DFT-HSE06 run on LaZrSbO₆ [P312], (112̄0)-oriented surface, film thickness 8.1 Å finished: ionization energy = 7.7 eV
DFT-PBEsol run on Ti₃Ni₂Si₃ [Cmcm], neutral nickel vacancy, 48-atom simulation cell finished: DOS near EF (about ±0.4 eV) = 0.674 states/eV per atom